Simulation summary

HSE06 run on m-hafnium oxide, Ca(Hf)-Ti(Hf), charge -1, spin 1/2, about C1 symmetry, nucleus: Hf with 7 O at 2.04 to 2.21 Å, 2.17 Å from the atom with the most spin (remark: this charge is never the stable one; the isotropic part lacks core polarization) finished: isotropic ¹⁷⁷Hf hyperfine coupling a = -10.6 MHz, axial ¹⁷⁷Hf hyperfine coupling b (A∥ = a + 2b) = -0.53 MHz